Simulation summary

Sn5SbTe4 (I4/mmm, no. 139) by r2SCAN+rVV10 -> states at the Fermi level 0.24 per eV per atom
SrRhPd2B (P4/mmm) by DFT-r2SCAN -> states at the Fermi level 0.20 per eV per atom
Al3Nb5 (I4/mcm, no. 140) by DFT-r2SCAN -> states at the Fermi level 0.55 per eV per atom
TaZr5Si4 (P4/m, no. 83) by DFT-r2SCAN -> states at the Fermi level 0.58 per eV per atom
Y2Pt (Pnma) by DFT-r2SCAN -> states at the Fermi level 0.93 per eV per atom
Ca2Pd3Bi2 (C2/m) by DFT-r2SCAN -> states at the Fermi level 0.44 per eV per atom
AlZnSb2 (I-42d, no. 122) by r2SCAN+rVV10 -> states at the Fermi level 0.59 per eV per atom
Cs3Ag2ScF9 (P-3m1) by DFT-r2SCAN -> states at the Fermi level 0.21 per eV per atom